Formula, Space group, Theory, Result
C₃₆H₃₀I₂P₂Pd, P1̄, r2SCAN+rVV10, ⟨V_Bader⟩(Pd) 22.4 Å³; ⟨V_Bader⟩(C) 11.7 Å³; ⟨V_Bader⟩(P) 10.2 Å³; ⟨V_Bader⟩(H) 6.7 Å³; ⟨V_Bader⟩(I) 48.3 Å³
LaRhIn, P2₁/m, r2SCAN meta-GGA, ⟨V_Bader⟩(La) 22.5 Å³; ⟨V_Bader⟩(Rh) 24.9 Å³; ⟨V_Bader⟩(In) 22.3 Å³
FrBCl₄, Pmn2₁, r2SCAN+rVV10, ⟨V_Bader⟩(Fr) 43.7 Å³; ⟨V_Bader⟩(B) 2.5 Å³; ⟨V_Bader⟩(Cl) 32.7 Å³
Ba₄Ga₂O₇, P2₁/c, r2SCAN meta-GGA, ⟨V_Bader⟩(Ba) 24.0 Å³; ⟨V_Bader⟩(Ga) 9.1 Å³; ⟨V_Bader⟩(O) 16.2 Å³
KReCl₆, F4̄3m, r2SCAN+rVV10, ⟨V_Bader⟩(K) 20.9 Å³; ⟨V_Bader⟩(Re) 12.3 Å³; ⟨V_Bader⟩(Cl) 29.3 Å³
BaCu₂Ga, R3̄m, r2SCAN meta-GGA, ⟨V_Bader⟩(Ba) 30.5 Å³; ⟨V_Bader⟩(Cu) 18.5 Å³; ⟨V_Bader⟩(Ga) 22.3 Å³
CaPtSn₂, P2₁/m, r2SCAN meta-GGA, ⟨V_Bader⟩(Ca) 15.2 Å³; ⟨V_Bader⟩(Pt) 28.8 Å³; ⟨V_Bader⟩(Sn) 27.4 Å³
NaTlMn₂I₈, P3̄, r2SCAN+U+rVV10, ⟨V_Bader⟩(Na) 9.7 Å³; ⟨V_Bader⟩(Tl) 38.7 Å³; ⟨V_Bader⟩(Mn) 15.5 Å³; ⟨V_Bader⟩(I) 48.8 Å³